Simulation summary

formula	symmetry	case	theory	remark	result
Bi2O2Se	I4/mmm	under biaxial strain of +1.5% in the (110) plane	WC	-	strain energy Es 4.076 meV atom⁻¹; avg. in-plane stress (+ = tension) 2.417 GPa
AgAuCdGeTe4	I-4	-	PBEsol	without LO-TO splitting	highest-frequency Γ mode without LO–TO splitting 204 cm^-1